r2SCAN+rVV10 run on hexagonal MnCoSi finished: ρ_calc = 6.84 g/cm3, E_hull (compound itself excluded from the hull) = 85 meV/atom, cohesive energy = 4.82 eV per atom, density of states at the Fermi energy = 0.41 per eV per atom
DFT (PBE) run on orthorhombic Gd₄ZnAl (Pmc2₁, No. 26) finished: atomic volume = 26.9 Å3/atom